DFT results

Formula & Case & Method & Remark & Shortest bond length of the O atom, to Ti [Å] & Q$_{Bader}$(O) [e] \\
\hline
O_i in a supercell of amorphous Al$_2$O$_3$ between TiN(001) electrode slabs & 2.5 Å inside the electrode from interface 1, 8.6×10¹³ per cm² & r2SCAN meta-GGA & one site in one model; the defect moves or rebonds away from this site & 1.96 & -1.34 \\
O on N's site in a stack of amorphous Ta2O5 between TiN(001) electrodes with 5.2 more O per nm² & 4.3 Å inside the electrode from interface 1, at a site bonded to 6 Ti, 8.6×10¹³ per cm² & r2SCAN meta-GGA & one site in one model & 2.16 & -1.47 \\
O substituting for N in a stack of amorphous ZrO$_2$ sandwiched between TiN(001) electrodes & in the electrode's outer plane at interface 1, at a site bonded to 5 Ti, 8.6×10¹³ per cm² & r2SCAN meta-GGA & one site in one model & 2.13 & -1.41 \\